orthorhombic La4AuGe3 (space group Pmm2) | r2SCAN | density ρ 7.32 g/cm^3